Ag5Mg2 (C2/c, no. 15); DFT (r2SCAN); average Bader volume of Mg: 6.3 Å³; average Bader volume of Ag: 22.1 Å³
PtGaSi (F-43m); DFT (r2SCAN); average Bader volume of Pt: 23.1 Å³; average Bader volume of Ga: 12.8 Å³; average Bader volume of Si: 14.1 Å³
CsCdSnCl5 (C2/c); r²SCAN+rVV10; average Bader volume of Cs: 38.8 Å³; average Bader volume of Cd: 20.4 Å³; average Bader volume of Sn: 22.6 Å³; average Bader volume of Cl: 35.7 Å³
BaCl8MnSr2 (P2/m, no. 10); r²SCAN+U+rVV10; average Bader volume of Ba: 27.5 Å³; average Bader volume of Sr: 19.1 Å³; average Bader volume of Mn: 11.7 Å³; average Bader volume of Cl: 34.5 Å³